## OSG network (SiCOH) of composition Si22C22O33H66 with as many CH3 groups as silicon atoms, reaction Si-O + H2S → Si-SH + H-O of one molecule with one Si-O bond, at one 1.63 Å bond picked as typical, with the attacked Si bonded to 3 O and 1 C, and the leaving O to 2 Si at an angle of 133° to the bond
r2SCAN on r2SCAN+rVV10 geometries results
remark: the same calculation in r2SCAN+rVV10 missed its lab check on reaction energies; the glass is a bond-switching model
net reaction energy E_rxn (reference: molecule in vacuum and empty glass matrix, negative values favorable): 1.10 eV

## bare rutile GeO2 (110) slab, recoil ejection of Ge from the surface, kick along the outward normal to the Ge atom, which has 5 Ge-O bonds to the surface and lies 1.48 Å below the highest atom, 1.07 nm² cell at 0 K, one trajectory after a recoil of 15.68 eV
r2SCAN molecular dynamics results
kinetic energy of Ge along the surface normal at t = 8.43 fs: 13.89 eV
kinetic energy of Ge along the surface normal at t = 17.68 fs: 11.73 eV
kinetic energy of Ge along the surface normal at t = 25.95 fs: 10.33 eV
kinetic energy of Ge along the surface normal at t = 36.53 fs: 8.80 eV
kinetic energy of Ge along the surface normal at t = 48.42 fs: 6.35 eV
kinetic energy of Ge along the surface normal at t = 60.22 fs: 4.35 eV

## cubic yttrium(III) oxide, F_O-V_O associate, charge 0, spin 1/2, about C1 symmetry, nucleus: F with 4 Y at 2.33 to 2.58 Å, part of the defect, 2.58 Å from the atom with the most spin
hybrid DFT (HSE06) results
Voronoi atomic spin population ρ: 0.047 electrons
l = 0 projected spin population in the atom's PAW sphere: 0.001 electrons
p contribution to the site's PAW-sphere spin magnetisation: 0.005 electrons

## WSi2 (space group I4/mmm), F migration by the interstitial mechanism, at the highest saddle for diffusion in three dimensions, F next to 2 Si and 2 W
DFT (r2SCAN) results
remark: rough, from a coarse k-mesh
relaxation volume ΔV_rel: 15.5 Å^3

## zinc-blende InP (space group F-43m), Re on In's site, in its lowest form at each charge
DFT (r2SCAN) results
charge-state transition level (+2/+1) referenced to the VBM: 0.08 eV
linear pressure coefficient of ε(+2/+1) − E_VBM: -29 meV/GPa
pressure coefficient of the energy separation from the (+2/+1) level up to the CBM: 115 meV/GPa

## single interstitial Zn atom in a-Ni55W45, relaxed from the largest voids, mean over sites
PBEsol on r2SCAN geometries results
remark: not checked against measurements; a learned potential made the glass; other atoms move most in some hops
saddle-point energy of the lowest-barrier hop relative to bulk Zn: 1.97 eV

## gas-phase insertion Ti(N(CH3)2)2Cl2 + SiCl2 → Ti(N(CH3)2)2(SiCl3)Cl
PW6B95-D3(BJ)//ωB97X-D3(BJ) results
remark: the same calculation in ωB97M-V missed its lab check on activation energies
Δ‡H at 298 K (singlet PES, referenced to separated reactants): -45.7 kJ mol⁻¹

## amorphous phase of In-Ga-Zn-O with 4:2:3 cation stoichiometry, O atom (bonded to 3 In; to 3 In and 1 Zn without the defect; 2.76 Å from the defect) at an O vacancy holding two H (charge 0; as two H on metals; the missing O was bonded to 1 In, 1 Ga and 2 Zn; nearest metals Ga at 1.6 Å, Zn at 1.9 Å, In at 2.5 Å, Zn at 2.7 Å and Zn at 3.4 Å)
DFT (r2SCAN) results
remark: such values missed their lab check; a learned potential made the glass
¹⁷O C_Q: 4.40 MHz
EFG tensor asymmetry: 0.59

## the reaction MoO2Cl2* → MoO2Cl* + Cl* on Si-terminated Mo3Si(110) precovered with 8.9 Si per nm², 1.35 nm² cell
RPBE//rev-vdW-DF2 results
remark: no saddle, as the path falls straight to the products
apparent barrier along the proposed path, referenced to the gas-phase reactant: -0.87 eV

## a-HfO2 on a-InGaZnO4, Hf atom (bonded to 6 O at 2.02 to 2.35 Å; bonded to the added O; 0.5 Å into the amorphous HfO2 from the interface) at interstitial O (charge 0; 0.5 Å into the amorphous HfO2 from the interface) in a stack
HSE06 ΔSCF results
remark: atoms' shifts narrowly missed their lab check; one small model of the interface; the frozen core made Hf's shifts 21% too large in test molecules
ΔEB(Hf 4f) referenced to the average line position inside the a-HfO2 layer without the defect: 0.49 eV

## step H2O* + Cl* → HCl* + OH* on the η2-CuAl(001) surface terminated by Al/Cu (setting b < c < a)
r2SCAN+rVV10//rev-vdW-DF2 results
remark: the same calculation in rev-vdW-DF2 missed its lab check; a lower minimum lies just before the saddle
energy barrier measured from the isolated adsorbed reactants: 1.13 eV

## Si(001)-(2×1) with its outermost layer of Ge, otherwise bare, band of the symmetric Ge-Si stretch of SiH2 bonded to two Ge (one mode per cell) at the reacting site before the step SiH2* → SiH* + H* (bridging neighbouring atoms of two dimers in one row (Ge and Ge)), 2.4 nm² cell
rev-vdW-DF2 results
d_avg of the bonds involved in the stretching mode: 2.468 Å

## gas-phase dissociation PMe2(SiMe3)⁺ → PMe(SiMe3) + CH3⁺
ωB97M-V//ωB97X-D3(BJ) results
remark: not checked against measurements
dissociation energy at 0 K: 5.54 eV

## a-GaZnO (Ga:Zn = 1:1), O atom (bonded to 2 Ga and 1 Zn; 3.09 Å from the defect) at an O vacancy holding one H (charge +1; as H on metal; the missing O was bonded to 1 Ga and 3 Zn; nearest metals Zn at 1.9 Å, Zn at 1.9 Å, Ga at 2.0 Å, Zn at 2.4 Å and Zn at 3.7 Å)
HSE06 on r2SCAN geometries results
remark: such values missed their lab check; a learned potential made the glass
¹⁷O C_Q: 6.55 MHz

## pristine (10-10) facet of hexagonal wurtzite ZnO, etch step *OH + *OH → *O + H2O(g) (H2O forming from OH and a neighbouring OH; once the site has reacted with 2 HBr), 1.34 nm² cell
RPBE//r2SCAN+rVV10 results
remark: not checked against measurements; includes a rearrangement after desorption
E_des of the gaseous product: 0.63 eV

## gaseous Ir(CO)(PF3), name: carbonyl(trifluorophosphine)iridium
G0W0@ωB97X-D3(BJ)//ωB97X-D3(BJ) results
remark: not checked against measurements
binding energy of occupied level 19, counted from the highest, with levels of like energy grouped: 40.0 eV

## orthorhombic rhodium monosilicide (RhSi) (space group No. 62), Y_Si
DFT (r2SCAN) results
remark: not checked against measurements
defect formation energy of dissolved Y, chemical potentials fixed by bulk Y and bulk Si: 1.94 eV

## bare Ru(10-10), ordered monolayer of the carboxylic acid C13H26O2 (R-COOH → RCOO* + ½ H2, R = dodecyl), 3.49 molecules per nm², 2 per cell
rev-vdW-DF2 results
remark: this kind of calculation missed its lab check
molecular layer thickness, taken as the vertical distance from the uncoated surface's top atom to the layer's top atom, H not counted: 12.1 Å

## Ge(110) with a single hydrogen atom chemisorbed on each first-layer germanium atom, etch step (*Ge)(*GeH)2GeH + CF2(g) → (*Ge)(*GeH)GeH-CF2-*GeH (CF2 inserting into the Ge-Ge chain bond), 1.36 nm² cell
r2SCAN+rVV10 results
Ge-C distance at the TS (shorter of the two bonds formed): 2.02 Å
Ge···C distance in the TS, longer of the two bonds that form: 2.58 Å
scissile Ge–Ge bond length in the transition-state geometry: 2.79 Å
transition-state imaginary frequency ν‡ (lower limit): 251 cm-1

## (-111)-oriented monoclinic HfO2 with a hydroxylated surface holding 2.3 terminal OH, 2.3 bridged OH and 2.3 H2O per square nanometre, S atom (bonded to H and C, and to Hf of the surface) of intact adsorbed EtSH, coverage 0.76 per nm²
r2SCAN ΔSCF on r2SCAN+rVV10 geometries results
remark: its lab check passed, but had no case like this
S 2p3/2 core-level binding energy (CLBE, from the surface's pre-adsorption vacuum level, aligned to one measured peak): 168.71 eV

## O-vacancy defect in a-Ga-Sn-Zn-O of metal composition Ga:Sn:Zn = 1:2:4 (atomic)
DD-PBE0 results
remark: a learned potential made the glass; not checked against measurements
SD over sites of the lowest one-hop vacancy diffusion barrier, charge state +2: 0.37 eV

## the reaction Rh(cyclo[C(CH2)CHCHCHCH])* → Rh* + cyclo[C(CH2)CHCHCHCH]* on Rh(100)
harmonic transition-state theory on optB88-vdW//rev-vdW-DF2 results
remark: the same calculation in rev-vdW-DF2 missed its lab check on barriers
lg(k_rev/s⁻¹) at 300 °C, site-normalised, unit coverages: 5.7

## initially clean α-Al2O3(0001) after 1:2 replacement of oxygen by bromine (5.1 O nm⁻² replaced), 1.37 nm² cell
r2SCAN+rVV10 results
remark: a rebuilt layer, which a real surface needn't reach
vacuum level offset between the modified and unmodified surfaces (modified minus unmodified), referenced to the bulk-like region of the slab: 3.77 eV

## zinc-blende CdS (space group F-43m), Bi on S's site
DD-RSH-CAM results
nearest-neighbor Bi-Cd distance (charge state 0): 2.76 Å
magnitude of the Bi displacement from its lattice site for defect charge 0: 0.03 Å

## the reaction Ir(Cp)* + O* → Ir* + cyclo[CH(O)CHCHCHCH]* on Ir(100)
rev-vdW-DF2 results
remark: this method missed its lab check; the saddle is only one stage's, and another may be higher; DFT didn't follow the whole path; the saddle is mainly another motion than the bond's breaking
energy barrier measured from the isolated adsorbed reactants: 1.89 eV

## amorphous In-Ga-Zn oxide (In:Ga:Zn = 3:2:1), In atom (bonded to 5 O; to 6 O without the defect; 2.43 Å from the defect) at an O vacancy holding one H (charge -1; as H on metal; the missing O was bonded to 2 In, 1 Ga and 1 Zn; nearest metals Ga at 1.9 Å, Zn at 2.1 Å, In at 2.2 Å, In at 2.4 Å and In at 3.6 Å)
LAK on r2SCAN geometries results
remark: such values missed their lab check, which had only other elements; a learned potential made the glass; it may ionize in a larger cell; metals trap two of the electrons, and in HSE06 such forms are almost never as stable as charge +1; the sign means little, as η is near 1
¹¹⁵In nuclear quadrupole coupling constant (C_Q): 194 MHz

## an O vacancy holding one H in amorphous In2O3 (in cells of 150 atoms)
HSE06 (relaxed in HSE06) results
remark: a learned potential made the glass; not checked against measurements
site-to-site standard deviation of the H incorporation energy into the vacancy from H2 gas, per H, q = 0 (empty) and q = +1 (filled), EF at the CBM: 0.59 eV
site-to-site standard deviation of the H incorporation energy into the vacancy from H2 gas, per H, q = +2 (empty) and q = +1 (filled), EF at the CBM: 0.27 eV

## amorphous phase of In-Ga-Zn-O with 1:4:1 cation stoichiometry, Ga atom (bonded to 5 O; 4.00 Å from the defect) at an O vacancy (charge 0; the missing O was bonded to 1 In and 2 Ga; nearest metals Ga at 1.8 Å, In at 1.8 Å, Ga at 2.6 Å, Ga at 3.3 Å and Ga at 3.3 Å)
HSE06 on r2SCAN geometries results
remark: such values missed their lab check; a learned potential made the glass
C_Q(⁷¹Ga): 12.9 MHz

## gallium(III) arsenide (GaAs), Ir_Ga, charge +1, 1 unpaired electron, no free-carrier scattering, 1e20 defects/cm³
HSE06 (partly with r2SCAN force constants) + T-matrix and Boltzmann transport results
remark: the same calculation in r2SCAN missed its lab check on dopants that give free carriers; the defect's scattering is probably a little low; leaves out scattering by the defect's spin or reorientation; rough, as its electronic state depends on the k-points
reduction in lattice thermal conductivity at room temperature: 67 %
1/κ_defective − 1/κ_pristine at room temperature: 45 m K/kW

## α-quartz SiO2(10-10) with 7.6 vicinal silanols per nm², ordered monolayer of the silanetriol C12H28O3Si (O-H* + R-Si(OH)3 → O-Si(OH)2R* + H2O, R = dodecyl), 3.82 molecules per nm², 1 per cell
BEEF-vdW on rev-vdW-DF2 geometries results
remark: this kind of calculation missed its lab check; such changes were mostly too negative; the silanes aren't cross-linked
work function shift relative to the uncoated surface, from the vacuum potential step in the absence of band bending: -0.21 eV

## MgO (space group Fm-3m), As on Mg's site, neutral, 1 unpaired electron, 1e20 defects/cm³, 300 K, relaxation-time approximation
r2SCAN + T-matrix and Boltzmann transport results
remark: this method missed its lab check; leaves out scattering by the defect's spin or reorientation
cut-off frequency below which phonon modes account for 50% of the lattice heat conduction: 6.3 THz
phonon mean free path (MFP) at which cumulative κ reaches 50% of the total: 19 nm

## a Si vacancy with added H near the interface of amorphous SiO2 on amorphous InGaZnO4, 1.8 Å into the amorphous SiO2 from interface 1
HISS results
remark: one site in one model; includes a wider rearrangement of the stack; not checked against measurements
E_reaction (passivation, H2 reservoir) at EF = E_midgap of amorphous InGaZnO4, negative for exothermic: -3.37 eV